Simulation summary

Formula, Symmetry, System, Theory, Remark, Calculated minimum direct energy gap [eV]
orthorhombic PtSeSn(1 0 0), Pca21, 6.3 Å film, PBEsol, doubtful: the gap is so narrow that the bands may be crossed or inverted, 0.364
Ag2AlF5, -, "(010) film, about 14 Å thick (on the ordered crystal's own axes), with Cl for the outermost F", PBEsol, -, 1.254
monoclinic F3InTl(0 1 0), C2/m, 6.5 Å film, HISS, -, 3.216
monoclinic AgCl7Rb2(1 0 0), C2/m, 10.0 Å film, r2SCAN, -, 0.961
hexagonal CaSiZn(11-20), P63/mmc, 8.4 Å film, r2SCAN+rVV10, -, 0.538
CdHg3Te4, R3m, "(11-20) surface, 9.2 Å film", r2SCAN, "doubtful: the cells may differ in a second way, such as a distortion that only some of them made, so their differences needn't come from the stated change", 1.126
rhombohedral Bi2Cs5Cu(11-20), R-3m, 12.9 Å film, r2SCAN, -, 0.477
Hf2SnSe6, C2/m, -, HSE06+D3, -, 1.474
trigonal AlGe2MgY(11-20), P3m1, 8.5 Å film, HISS, -, 0.879
monoclinic In2Sb4Se4Te5, Cm, "2D sheet, 1 layer", HSEsol, -, 0.995
monoclinic lanthanum diarsenide(0 0 1), P21/c, 15.2 Å film, HISS+SOC, -, 0.991
Zn2CdO3, Cmc21, "(110) surface, 10.1 Å film", PBEsol+D3, -, 0.917
monoclinic ordered Hf0.5Ti0.5Se1.5Te0.5, Pm, "2D sheet, 1 layer", HISS, doubtful, 0.458
orthorhombic Cd2HgS2Se(1 0 0), Cmc21, 18.9 Å film, r2SCAN, -, 1.233
monoclinic CsPdTe(0 1 0), C2/m, 9.1 Å film, HSE06, -, 0.560
tetragonal ordered Cd0.2Zn0.8O(1 0 0), I-4, 7.3 Å film, HSE03, -, 2.070